{"formula": "ordered SiTe0.5Se0.5", "sg": "Pm", "xc": "r2SCAN+rVV10", "states at Fermi level [per eV per atom]": 0.048}